Calculated properties

HI(ads) on NiSi2(111) with Si termination by rev-vdW-DF2 (remark: some starts fell apart, so it may be short-lived) => adsorption-induced change in zero-point energy 0.03 eV, net Bader charge of the adsorbate -0.01 e, work function change upon adsorption at one adsorbate per 1.15 nm² -0.21 eV, maximum harmonic vibrational wavenumber of the adsorbate 2105 cm-1
(CH3)3CNH2 adsorbed on Ni(111) by rev-vdW-DF2 => adsorption-induced change in zero-point energy 0.04 eV, net Bader charge of the adsorbate 0.11 e, work function change upon adsorption at one adsorbate per 0.85 nm² -1.43 eV, maximum harmonic vibrational wavenumber of the adsorbate 3330 cm-1
HCHO_ads on iridium (211) by rev-vdW-DF2 => adsorption-induced change in zero-point energy 0.07 eV, net Bader charge of the adsorbate -0.40 e, work function change upon adsorption at one adsorbate per 1.09 nm² -0.12 eV, maximum harmonic vibrational wavenumber of the adsorbate 2953 cm-1
SiHI3 adspecies on the Si termination of tetragonal MoSi2(112) by rev-vdW-DF2 (remark: a pose with a barely broken bond is lower; some starts fell apart, so it may be short-lived) => adsorption-induced change in zero-point energy 0.01 eV, net Bader charge of the adsorbate 0.02 e, work function change upon adsorption at one adsorbate per 1.24 nm² -0.40 eV, maximum harmonic vibrational wavenumber of the adsorbate 2165 cm-1
AlH2(N(CH3)2) adsorbed on Al-terminated RuAl(100) by rev-vdW-DF2 => adsorption-induced change in zero-point energy 0.06 eV, net Bader charge of the adsorbate -0.43 e, work function change upon adsorption at one adsorbate per 1.07 nm² 0.04 eV, maximum harmonic vibrational wavenumber of the adsorbate 3004 cm-1
C2H4_ads on ruthenium (10-11) by rev-vdW-DF2 => adsorption-induced change in zero-point energy -0.01 eV, net Bader charge of the adsorbate -0.32 e, work function change upon adsorption at one adsorbate per 0.93 nm² -0.52 eV, maximum harmonic vibrational wavenumber of the adsorbate 3057 cm-1
SiHBr3(ads) on Mo3Si(110) with Si termination by rev-vdW-DF2 (remark: some starts fell apart, so it may be short-lived) => adsorption-induced change in zero-point energy 0.01 eV, net Bader charge of the adsorbate -0.01 e, work function change upon adsorption at one adsorbate per 1.35 nm² -0.47 eV, maximum harmonic vibrational wavenumber of the adsorbate 2197 cm-1
cyclo[CH2CH2CH2CH2CH2] adsorbed on Al/Sc-terminated Al3Sc(111) by rev-vdW-DF2 => adsorption-induced change in zero-point energy 0.01 eV, net Bader charge of the adsorbate -0.10 e, work function change upon adsorption at one adsorbate per 1.16 nm² -0.39 eV, maximum harmonic vibrational wavenumber of the adsorbate 2999 cm-1
HF(ads) on Al3Ta(110) with Al termination by rev-vdW-DF2 => adsorption-induced change in zero-point energy 0.02 eV, net Bader charge of the adsorbate -0.12 e, work function change upon adsorption at one adsorbate per 1.4 nm² 0.39 eV, maximum harmonic vibrational wavenumber of the adsorbate 3465 cm-1
CH3F* on Si-terminated C54-TiSi2(111) by rev-vdW-DF2 => adsorption-induced change in zero-point energy 0.02 eV, net Bader charge of the adsorbate -0.04 e, work function change upon adsorption at one adsorbate per 1.36 nm² -0.18 eV, maximum harmonic vibrational wavenumber of the adsorbate 3027 cm-1
CH3OH adsorbed on W(110) by rev-vdW-DF2 => adsorption-induced change in zero-point energy 0.05 eV, net Bader charge of the adsorbate -0.01 e, work function change upon adsorption at one adsorbate per 1.14 nm² -0.75 eV, maximum harmonic vibrational wavenumber of the adsorbate 3494 cm-1
AlH2Cp adsorbed on Al/Co-terminated CoAl(110) by rev-vdW-DF2 => adsorption-induced change in zero-point energy -0.01 eV, net Bader charge of the adsorbate -0.60 e, work function change upon adsorption at one adsorbate per 0.91 nm² -0.59 eV, maximum harmonic vibrational wavenumber of the adsorbate 3045 cm-1
SiClI3(ads) on NbSi2(10-12) with Si termination by rev-vdW-DF2 => adsorption-induced change in zero-point energy 0.01 eV, net Bader charge of the adsorbate -0.06 e, work function change upon adsorption at one adsorbate per 1.53 nm² -0.34 eV, maximum harmonic vibrational wavenumber of the adsorbate 528 cm-1
AlH2I on Al/Rh-terminated RhAl(110) by rev-vdW-DF2 (remark: a bond is so stretched that an adsorbate may be little more than its pieces; some starts fell apart, so it may be short-lived) => adsorption-induced change in zero-point energy 0 eV, net Bader charge of the adsorbate 0.67 e, work function change upon adsorption at one adsorbate per 1.01 nm² -0.03 eV, maximum harmonic vibrational wavenumber of the adsorbate 1757 cm-1
SiH3OC(CH3)(CHC(CH3)(O)) on the Si-terminated PtSi(011) surface (b < a < c) by rev-vdW-DF2 (remark: a lower, chelated state may have been missed) => adsorption-induced change in zero-point energy 0 eV, net Bader charge of the adsorbate -1.31 e, work function change upon adsorption at one adsorbate per 1.58 nm² -0.31 eV, maximum harmonic vibrational wavenumber of the adsorbate 3081 cm-1
CH3I adsorbed on Si-terminated MnP-type RhSi(011) (axes b < a < c) by rev-vdW-DF2 => adsorption-induced change in zero-point energy 0.01 eV, net Bader charge of the adsorbate 0.09 e, work function change upon adsorption at one adsorbate per 1.58 nm² -0.42 eV, maximum harmonic vibrational wavenumber of the adsorbate 3103 cm-1
Mo2N(001) slab (β phase, Mo/N termination) with CH3CHCH2 adsorbed by rev-vdW-DF2 => adsorption-induced change in zero-point energy -0.06 eV, net Bader charge of the adsorbate -0.72 e, work function change upon adsorption at one adsorbate per 1.08 nm² -0.49 eV, maximum harmonic vibrational wavenumber of the adsorbate 3032 cm-1
SiH3F on Ni/Si-terminated NiSi(111) by rev-vdW-DF2 => adsorption-induced change in zero-point energy 0.01 eV, net Bader charge of the adsorbate -0.04 e, work function change upon adsorption at one adsorbate per 1.16 nm² 0.21 eV, maximum harmonic vibrational wavenumber of the adsorbate 2192 cm-1
SiCl3I(ads) on TaSi2(10-12) with Si termination by rev-vdW-DF2 => adsorption-induced change in zero-point energy 0.02 eV, net Bader charge of the adsorbate -0.04 e, work function change upon adsorption at one adsorbate per 1.53 nm² -0.08 eV, maximum harmonic vibrational wavenumber of the adsorbate 579 cm-1
AlHI2 adsorbed on the Al-terminated (110) surface of γ-TiAl by rev-vdW-DF2 => adsorption-induced change in zero-point energy 0.03 eV, net Bader charge of the adsorbate -1.25 e, work function change upon adsorption at one adsorbate per 1.37 nm² 0.35 eV, maximum harmonic vibrational wavenumber of the adsorbate 1262 cm-1
PH3 on Al/Ir-terminated IrAl(110) by rev-vdW-DF2 => adsorption-induced change in zero-point energy 0.11 eV, net Bader charge of the adsorbate 0.24 e, work function change upon adsorption at one adsorbate per 1.02 nm² -0.65 eV, maximum harmonic vibrational wavenumber of the adsorbate 2338 cm-1
HI on Al/Ni-terminated NiAl(110) by rev-vdW-DF2 (remark: some starts fell apart, so it may be short-lived) => adsorption-induced change in zero-point energy -0.04 eV, net Bader charge of the adsorbate -0.19 e, work function change upon adsorption at one adsorbate per 0.94 nm² 0.39 eV, maximum harmonic vibrational wavenumber of the adsorbate 1174 cm-1
SiCl3I* on Si-terminated HfSi(210) (cell axes b < c < a) by rev-vdW-DF2 (remark: an adsorbate has partly split) => adsorption-induced change in zero-point energy -0.01 eV, net Bader charge of the adsorbate -1.03 e, work function change upon adsorption at one adsorbate per 1.07 nm² 0.69 eV, maximum harmonic vibrational wavenumber of the adsorbate 486 cm-1
SiH2Cl2 adsorbed on Si-terminated ZrSi2(021) (axes c < a < b) by rev-vdW-DF2 => adsorption-induced change in zero-point energy 0.01 eV, net Bader charge of the adsorbate -0.13 e, work function change upon adsorption at one adsorbate per 0.92 nm² 0.13 eV, maximum harmonic vibrational wavenumber of the adsorbate 2207 cm-1